DFT results

With DFT-r2SCAN, we obtain for ordered Ta0.25Nb0.75C (space group Pm-3m, #221) a bulk modulus of 319 GPa.

Calculations on Hf3Fe4In (space group R-3m, #166) with rVV10 yield a volume of 16 Å³ per atom.

With N12-SX, we obtain for LaAgZn2 (space group Fm-3m) (on the lattice of ZrAgZn2) a density of states within about 0.2 eV of the Fermi level of 0.209 states/eV per atom and a mean Fermi velocity of 6.753 10⁵ m/s.

With DFT-PBEsol, we obtain for VGe2 (vanadium digermanide) (space group P6222, #180) (-2% biaxial strain in the (0001) plane) an energy relative to the unstrained cell of 12.82 meV/atom and a mean in-plane stress, positive in tension of -7.320 GPa.

With PET-OMat-S (machine-learned potential), we obtain for Zr4P3O (space group Cmmm, #65) a volume of 17 Å³ per atom.

Calculations on NaLaTi2O6 (space group P4/mmm) (at 5 GPa) with DFT (LDA) yield a theoretical band gap of 1.9 eV.

Calculations on K2ZrTaS6 (space group Fm-3m, #225) with DFT-HSE06 yield an energy of formation of -1.2 eV per atom.

With DFT-r2SCAN, we obtain for La3CuHfS7 (space group P63, #173) (remark: doubtful: it relaxed to a cell whose proportions differ from the given one's by over 8%) a theoretical smallest direct gap of 2.390 eV.